Calculated properties

formula & symmetry & case & method & remark & result \\
\hline
Ti$_3$PN & Cmcm & (110) surface plane, slab thickness = 12.1 Å & hybrid DFT (HSE06) & - & workfunction 3.79 eV \\
iron silicide Fe$_{11}$Si$_5$ & Pm$\bar{3}$m & platinum at the iron position (next to 3 Fe and 5 Si), 1 of 22 replaced & DFT (r2SCAN) & - & electronic density of states near the Fermi level (within about 0.4 eV) 0.693 states/eV per atom; DOS spin polarization near E$_F$ -33.16 %; total magnetic moment per cell 41.66 μ_B; largest local spin magnetic moment μ$_{spin}$ 2.784 μ_B \\
Cd4GeSe6 & Cc & Ga substituting for Cd (site 2 of 4), 1 in 16 & r2SCAN+D3(BJ) & doubtful: it includes the strain energy of another functional's geometry & energy of substitution 1.11 eV \\
V-Mo-Rh compound V$_3$Mo$_2$Rh & P4/mmm & (110) surface plane, slab thickness = 8.6 Å & r2SCAN+SOC & - & calculated E$_{gap}$ 0.00 eV \\
Ta-Mo-Ru-Co compound TaMo$_3$Ru$_{10}$Co$_2$ & I4/mmm & - & BEEF-vdW & - & calculated E$_{gap}$ 0.00 eV \\
cesium molybdenum sulfide CsMo$_3$S$_3$ & P6$_3$/m & (0001) surface plane, slab thickness = 4.4 Å & DFT (PBEsol) & - & surface energy per unit area 0.97 J/m2 \\
PdIn2 & Fddd & (010) surface, 7.4 Å film & DFT (PBEsol) & - & workfunction 4.26 eV \\
CaAgRhH6 & F-43m & Ni substituting for Rh, 1 in 4 & hybrid DFT (HSE06) & - & calculated largest energy gap near the Fermi level 2.769 eV; calculated E$_{gap}$ (HOMO-LUMO) 0.000 eV \\
NiAs-type titanium monoselenide & - & antimony at the titanium position, 1 of 18 replaced & DFT (PBEsol) & - & energy of substitution 4.30 eV \\
yttrium iridium silicide Y$_2$IrSi & Amm2 & - & PET-OMat-S (machine-learned potential) & - & B$_0$ 93 GPa \\
Sr$_2$OTe & Cmcm & (010) surface plane, slab thickness = 14.6 Å & hybrid DFT (HSE06) & - & calculated E$_{gap}$ 1.39 eV \\
iron aluminum germanide FeAlGe & P4$_2$/mmc & - & HSE12 & - & C$_{33}$ 400.1 GPa; C$_{44}$ 64.84 GPa; Poisson's ratio (Hill) 0.271 \\